DFT results

Within DFT-r2SCAN, BiPtAlO6 (P-31c, no. 163) is found to have an electrons per atom (filled shells, Al 3p) of 0.6, a band centre from the Fermi level (filled shells, Al 3p) of -4.81 eV, an electrons per atom (filled shells, O 2p) of 5.0 and a band centre from the Fermi level (filled shells, O 2p) of -3.63 eV. BiSb (Imm2, no. 44) was studied in r²SCAN+rVV10, where its electrons per atom (filled shells, Bi 6s) equals 1.9, its band centre from the Fermi level (filled shells, Bi 6s) equals -11.08 eV, its electrons per atom (filled shells, Bi 6p) equals 2.9, its band centre from the Fermi level (filled shells, Bi 6p) equals -3.22 eV, its electrons per atom (filled shells, Sb 5s) equals 1.8 and its band centre from the Fermi level (filled shells, Sb 5s) equals -9.12 eV. Within r²SCAN+U, Cu2CoB2O6 (P2_1/c, no. 14) is found to have an electrons per atom (filled shells, Cu 3d) of 9.2, a band centre from the valence band top (filled shells, Cu 3d) of -3.71 eV, an electrons per atom (filled shells, Co 3d) of 7.2, a band centre from the valence band top (filled shells, Co 3d) of -2.47 eV, an electrons per atom (filled shells, B 2p) of 1.1 and a band centre from the valence band top (filled shells, B 2p) of -5.98 eV. Sc2GaSb (Cmcm, no. 63) was studied in DFT-r2SCAN, where its electrons per atom (filled shells, Sc 3d) equals 1.8, its band centre from the Fermi level (filled shells, Sc 3d) equals -1.87 eV, its electrons per atom (filled shells, Ga 4s) equals 1.2, its band centre from the Fermi level (filled shells, Ga 4s) equals -6.35 eV, its electrons per atom (filled shells, Ga 4p) equals 2.6 and its band centre from the Fermi level (filled shells, Ga 4p) equals -2.18 eV. Within DFT-r2SCAN, Y6Zn2S (P2_1/c, no. 14) is found to have an electrons per atom (filled shells, Y 4d) of 2.2, a band centre from the Fermi level (filled shells, Y 4d) of -1.42 eV, an electrons per atom (filled shells, Zn 3d) of 9.9, a band centre from the Fermi level (filled shells, Zn 3d) of -7.18 eV, an electrons per atom (filled shells, S 3p) of 4.6 and a band centre from the Fermi level (filled shells, S 3p) of -5.14 eV. Within DFT-r2SCAN, CeGd3S4 (C2/m, no. 12) is found to have an electrons per atom (filled shells, S 3p) of 4.5 and a band centre from the Fermi level (filled shells, S 3p) of -5.12 eV. Ti4Mo3Pt (Pmmm, no. 47) was studied in DFT-r2SCAN, where its electrons per atom (filled shells, Ti 3d) equals 2.8, its band centre from the Fermi level (filled shells, Ti 3d) equals -1.59 eV, its electrons per atom (filled shells, Mo 4d) equals 5.5, its band centre from the Fermi level (filled shells, Mo 4d) equals -1.67 eV, its electrons per atom (filled shells, Pt 5d) equals 8.8 and its band centre from the Fermi level (filled shells, Pt 5d) equals -4.18 eV. PtSiP (P2_1, no. 4) was studied in DFT-r2SCAN, where its electrons per atom (filled shells, Pt 5d) equals 8.7, its band centre from the valence band top (filled shells, Pt 5d) equals -4.85 eV, its electrons per atom (filled shells, Si 3p) equals 2.6, its band centre from the valence band top (filled shells, Si 3p) equals -4.07 eV, its electrons per atom (filled shells, P 3p) equals 3.5 and its band centre from the valence band top (filled shells, P 3p) equals -4.20 eV. Within r²SCAN+rVV10, Ca(SeH)I (P6_3mc, no. 186) is found to have an electrons per atom (filled shells, H 1s) of 0.6, a band centre from the valence band top (filled shells, H 1s) of -4.15 eV, an electrons per atom (filled shells, Se 4p) of 5.0, a band centre from the valence band top (filled shells, Se 4p) of -1.47 eV, an electrons per atom (filled shells, I 5p) of 5.7 and a band centre from the valence band top (filled shells, I 5p) of -1.28 eV. ZrMnFe (Amm2, no. 38) was studied in DFT-r2SCAN, where its electrons per atom (filled shells, Zr 4d) equals 3.2, its band centre from the Fermi level (filled shells, Zr 4d) equals -2.00 eV, its electrons per atom (filled shells, Mn 3d) equals 5.7, its band centre from the Fermi level (filled shells, Mn 3d) equals -2.58 eV, its electrons per atom (filled shells, Fe 3d) equals 6.7 and its band centre from the Fermi level (filled shells, Fe 3d) equals -2.45 eV. V2MoTe6 (C2/m, no. 12) was studied in r²SCAN+rVV10, where its electrons per atom (filled shells, Te 5p) equals 4.2 and its band centre from the Fermi level (filled shells, Te 5p) equals -2.97 eV. Within r²SCAN+rVV10, NaTlZnI4 (P2_1/m, no. 11) is found to have an electrons per atom (filled shells, Tl 6s) of 2.0, a band centre from the valence band top (filled shells, Tl 6s) of -4.02 eV, an electrons per atom (filled shells, Tl 6p) of 0.9, an electrons per atom (filled shells, Zn 3d) of 10, a band centre from the valence band top (filled shells, Zn 3d) of -6.17 eV and an electrons per atom (filled shells, I 5p) of 5.5. PtCu2Sn8 (C2/m) was studied in DFT-r2SCAN, where its electrons per atom (filled shells, Pt 5d) equals 9.0, its band centre from the Fermi level (filled shells, Pt 5d) equals -3.99 eV, its electrons per atom (filled shells, Cu 3d) equals 9.7, its band centre from the Fermi level (filled shells, Cu 3d) equals -3.35 eV, its electrons per atom (filled shells, Sn 5s) equals 1.5 and its band centre from the Fermi level (filled shells, Sn 5s) equals -7.26 eV. Pd8SnTe2 (Cm, no. 8) was studied in DFT-r2SCAN, where its electrons per atom (filled shells, Te 5s) equals 1.7, its band centre from the Fermi level (filled shells, Te 5s) equals -12.89 eV, its electrons per atom (filled shells, Te 5p) equals 4.0 and its band centre from the Fermi level (filled shells, Te 5p) equals -5.16 eV. Ca2AgIrO6 (P1, no. 1) was studied in DFT-r2SCAN, where its electrons per atom (filled shells, Ag 4d) equals 9.4, its band centre from the valence band top (filled shells, Ag 4d) equals -3.23 eV, its electrons per atom (filled shells, Ir 5d) equals 6.0, its band centre from the valence band top (filled shells, Ir 5d) equals -5.17 eV, its electrons per atom (filled shells, O 2p) equals 5.0 and its band centre from the valence band top (filled shells, O 2p) equals -3.04 eV. C12H12Cu3N8 (P-1, no. 2) was studied in r²SCAN+rVV10, where its electrons per atom (filled shells, Cu 3d) equals 9.5, its band centre from the valence band top (filled shells, Cu 3d) equals -1.81 eV, its electrons per atom (filled shells, C 2p) equals 2.7, its band centre from the valence band top (filled shells, C 2p) equals -5.75 eV, its electrons per atom (filled shells, N 2p) equals 3.7 and its band centre from the valence band top (filled shells, N 2p) equals -5.52 eV.